{"formula": "Mg2Pt", "sg": "No. 225", "case": "on the lattice of PtIn2", "xc": "revPBE", "density of states N(E) averaged over approximately E_F ± 0.2 eV [states/eV per atom]": 0.317, "mean Fermi velocity ⟨v_F⟩ [10⁵ m/s]": 9.364}
{"formula": "AlNb", "sg": "No. 12", "xc": "PBE", "density of states N(E) averaged over approximately E_F ± 0.2 eV [states/eV per atom]": 0.653}
{"formula": "VTi3Si4", "sg": "No. 6", "xc": "r2SCAN", "density of states N(E) averaged over approximately E_F ± 0.2 eV [states/eV per atom]": 0.493}
{"formula": "ε-niobium mononitride", "sg": "No. 194", "case": "started as P63/mmc", "xc": "LDA", "density of states N(E) averaged over approximately E_F ± 0.2 eV [states/eV per atom]": 0.509, "energy relative to the WC-type phase [meV/atom]": 196.7}
{"formula": "GaPbNi4Mn2", "sg": "No. 166", "xc": "PBEsol", "density of states N(E) averaged over approximately E_F ± 0.2 eV [states/eV per atom]": 0.578, "degree of spin polarisation around E_F [%]": -16.12, "highest spin moment of any atom [μB]": 3.410}
{"formula": "BaC2", "sg": "P6/mmm", "xc": "TPSS", "density of states N(E) averaged over approximately E_F ± 0.2 eV [states/eV per atom]": 0.265, "mean Fermi velocity ⟨v_F⟩ [10⁵ m/s]": 7.827}
{"formula": "Nb3Hf2N5", "sg": "No. 166", "xc": "PBEsol", "density of states N(E) averaged over approximately E_F ± 0.2 eV [states/eV per atom]": 0.390}
{"formula": "W4FeNiB4", "sg": "C2/m", "xc": "PBEsol", "density of states N(E) averaged over approximately E_F ± 0.2 eV [states/eV per atom]": 0.383}
{"formula": "Ag2NiPd", "sg": "No. 47", "case": "+0.8% biaxial strain in the (010) plane", "xc": "RPBE", "remark": "doubtful", "density of states N(E) averaged over approximately E_F ± 0.2 eV [states/eV per atom]": 0.993, "degree of spin polarisation around E_F [%]": -59.74}
{"formula": "CuPt3", "sg": "No. 47", "case": "at 5 GPa", "xc": "LAK", "density of states N(E) averaged over approximately E_F ± 0.2 eV [states/eV per atom]": 1.244}
{"formula": "Li3Ag2F5", "sg": "No. 139", "xc": "LDA", "remark": "doubtful", "density of states N(E) averaged over approximately E_F ± 0.2 eV [states/eV per atom]": 0.204}
{"formula": "GeVCSn", "sg": "No. 156", "xc": "LAK", "density of states N(E) averaged over approximately E_F ± 0.2 eV [states/eV per atom]": 0.432, "degree of spin polarisation around E_F [%]": 48.47, "highest spin moment of any atom [μB]": 2.530}
{"formula": "ordered Sn0.125Si0.375Ge0.5", "sg": "No. 160", "case": "-1.5% biaxial strain in the (0001) plane", "xc": "PBE", "density of states N(E) averaged over approximately E_F ± 0.2 eV [states/eV per atom]": 0.083, "strain energy [meV/atom]": 5.353, "mean in-plane stress σ_∥ (positive = tensile) [GPa]": -2.276}
{"formula": "MgAuN", "sg": "F-43m", "xc": "PBE", "density of states N(E) averaged over approximately E_F ± 0.2 eV [states/eV per atom]": 0.292, "mean Fermi velocity ⟨v_F⟩ [10⁵ m/s]": 3.087}
{"formula": "Ta3Si5", "sg": "No. 47", "case": "on the lattice of Ta3As5", "xc": "optB86b-vdW", "density of states N(E) averaged over approximately E_F ± 0.2 eV [states/eV per atom]": 0.745}
{"formula": "beta-tin-type InSb", "sg": "I-4m2", "case": "+1.6% biaxial strain in the (001) plane", "xc": "PBE", "density of states N(E) averaged over approximately E_F ± 0.2 eV [states/eV per atom]": 0.421, "mean Fermi velocity ⟨v_F⟩ [10⁵ m/s]": 11.82}
{"formula": "Mn2NiAg", "sg": "P4/mmm", "xc": "LDA", "density of states N(E) averaged over approximately E_F ± 0.2 eV [states/eV per atom]": 0.875, "mean Fermi velocity ⟨v_F⟩ [10⁵ m/s]": 2.850, "degree of spin polarisation around E_F [%]": -54.47, "highest spin moment of any atom [μB]": 3.312}
{"formula": "NiPtCo6", "sg": "No. 187", "xc": "WC", "density of states N(E) averaged over approximately E_F ± 0.2 eV [states/eV per atom]": 0.691, "degree of spin polarisation around E_F [%]": -49.80, "highest spin moment of any atom [μB]": 1.730}
{"formula": "NbZr2CN2", "sg": "No. 44", "xc": "LAK", "density of states N(E) averaged over approximately E_F ± 0.2 eV [states/eV per atom]": 0.311}
{"formula": "ordered Zr0.5Ti0.5SbBr", "case": "isolated sheet, on the lattice of ZrTiAs2Br2", "xc": "revPBE", "remark": "doubtful", "density of states N(E) averaged over approximately E_F ± 0.2 eV [states/eV per atom]": 0.553}
{"formula": "ordered Zr0.5Ti0.5GeSi", "sg": "No. 5", "case": "+2% biaxial strain in the (001) plane", "xc": "rSCAN", "density of states N(E) averaged over approximately E_F ± 0.2 eV [states/eV per atom]": 0.333}
{"formula": "B2 nickel monoaluminide", "case": "+1.5% biaxial strain in the (111) plane, other dimensions held", "xc": "PBE", "density of states N(E) averaged over approximately E_F ± 0.2 eV [states/eV per atom]": 0.435, "mean Fermi velocity ⟨v_F⟩ [10⁵ m/s]": 6.852, "strain energy [meV/atom]": 6.341, "mean in-plane stress σ_∥ (positive = tensile) [GPa]": 5.509}
{"formula": "Mg2CdZnSe4", "sg": "P4/mmm", "case": "-2.25% biaxial strain in the (110) plane", "xc": "r2SCAN", "remark": "doubtful", "density of states N(E) averaged over approximately E_F ± 0.2 eV [states/eV per atom]": 0.061}
{"formula": "MoPdTe4", "sg": "No. 164", "xc": "LDA", "density of states N(E) averaged over approximately E_F ± 0.2 eV [states/eV per atom]": 0.667}